Calculated properties

Formula & Case & Functional & Remark & Result \\
\hline
the reaction Ni(C2H5)Cl* + H* → NiCl* + C2H6* on Al-terminated Ni2Al3(10-11) & - & harmonic transition-state theory on rev-vdW-DF2 & this method missed its lab check on barriers; the saddle is only one stage's, and another may be higher; DFT didn't follow the whole path & log10 of the forward rate constant in s⁻¹ at 200 °C, per site at unit coverages 2.8; log10 of the forward rate constant in s⁻¹ at 300 °C, per site at unit coverages 4.6; log10 of the forward rate constant in s⁻¹ at 400 °C, per site at unit coverages 5.9; 300 °C reverse rate constant per site at unit coverages, log10(k/s⁻¹) 4.6 \\
the reaction MoO2(acac)2* → MoO2(CH3C(O)CC(CH3)O)(acac)* + H* on Mo(110) precovered with 1.1 acac per nm² & 1.75 nm² cell, acac: acetylacetonate & harmonic transition-state theory on optB88-vdW//rev-vdW-DF2 & the same calculation in rev-vdW-DF2 missed its lab check on clean surfaces' barriers; the program warned about an electronic state; the barrier may be far too high, as the path may not begin at the reactant's lowest pose; the search may have missed a lower arrangement of the layer; may be too fast, as any rise to the separated fragments isn't counted & log10 of the forward rate constant in s⁻¹ at 200 °C 4.7; log10 of the forward rate constant in s⁻¹ at 300 °C 6.2; log10 of the forward rate constant in s⁻¹ at 400 °C 7.3 \\
the reaction N2H4* → 2 NH2* on Ir(100) & - & harmonic transition-state theory on optB88-vdW//rev-vdW-DF2 & the same calculation in rev-vdW-DF2 missed its lab check on barriers & log10 of the forward rate constant in s⁻¹ at 200 °C 11.6; log10 of the forward rate constant in s⁻¹ at 300 °C 11.9; log10 of the forward rate constant in s⁻¹ at 400 °C 12.2; 300 °C reverse rate constant per site at unit coverages, log10(k/s⁻¹) -6.9; log10 of the reaction probability per gas-surface collision at 300 °C 0.0 \\
Ni(CO)2* → Ni(CO)* + CO* on Al-terminated NiAl(100) & - & harmonic transition-state theory on r2SCAN+rVV10//rev-vdW-DF2 & the same calculation in rev-vdW-DF2 missed its lab check on barriers & log10 of the forward rate constant in s⁻¹ at 200 °C 3.3; log10 of the forward rate constant in s⁻¹ at 300 °C 4.9; log10 of the forward rate constant in s⁻¹ at 400 °C 6.1; 300 °C reverse rate constant per site at unit coverages, log10(k/s⁻¹) 4.0 \\
CH3C(CH2)(CH3)N* → CH3C(CH2)CH3* + N* on Si-terminated Mo3Si(110) with 14.8 N nm⁻² preadsorbed & periodic surface cell of 1.35 square nanometres & harmonic transition-state theory on RPBE//rev-vdW-DF2 & the surface itself rearranges; the layer rearranges into a lower form than its reference; the layer has a lower arrangement that the search missed; counts from the reactant's rearranged layer; the top may be too high, as its layer is in a higher form than the reactant's; may include a further rebuilding of the surface; no saddle, and the path may rise further & log10 of the forward rate constant in s⁻¹ at 200 °C -1.5; log10 of the forward rate constant in s⁻¹ at 300 °C 1.2; log10 of the forward rate constant in s⁻¹ at 400 °C 3.1; 300 °C reverse rate constant per site at unit coverages, log10(k/s⁻¹) 10.3 \\
dissociation of adsorbed Ti(CH3)Cl into adsorbed Ti(CH3) and Cl on Si/Ti-terminated C54 TiSi2(131) (a < b < c setting) & - & harmonic transition-state theory on r2SCAN+rVV10//rev-vdW-DF2 & the same calculation in rev-vdW-DF2 missed its lab check on barriers & log10 of the forward rate constant in s⁻¹ at 200 °C -2.6; log10 of the forward rate constant in s⁻¹ at 300 °C 0.1; log10 of the forward rate constant in s⁻¹ at 400 °C 2.0; 300 °C reverse rate constant per site at unit coverages, log10(k/s⁻¹) 8.7 \\
elementary step SiHCl3* → SiHCl2* + Cl* on NiSi2(111) (Si termination) with CH2CHCH2 pre-adsorbed at 5.2 per nm² & periodic surface cell of 1.15 square nanometres & harmonic transition-state theory on rev-vdW-DF2 & this method missed its lab check on clean surfaces' barriers; the surface itself rearranges; the layer has a lower arrangement that the search missed; the search may have missed a lower arrangement of the layer; the barrier may be too low, as DFT didn't follow the whole path & log10 of the forward rate constant in s⁻¹ at 200 °C -9.6; log10 of the forward rate constant in s⁻¹ at 300 °C -5.8; log10 of the forward rate constant in s⁻¹ at 400 °C -3.0; 300 °C reverse rate constant per site at unit coverages, log10(k/s⁻¹) -3.3 \\
CH3CH2OH* → CH2CH2OH* + H* on Rh(111) already carrying 9.9 × 10¹⁴ F adatoms/cm² & periodic surface cell of 1.01 square nanometres & harmonic transition-state theory on r2SCAN+rVV10//rev-vdW-DF2 & the same calculation in rev-vdW-DF2 missed its lab check on clean surfaces' barriers; the slab's lower magnetic state isn't used & log10 of the forward rate constant in s⁻¹ at 200 °C 5.6; log10 of the forward rate constant in s⁻¹ at 300 °C 6.7; log10 of the forward rate constant in s⁻¹ at 400 °C 7.5; 300 °C reverse rate constant per site at unit coverages, log10(k/s⁻¹) 10.7 \\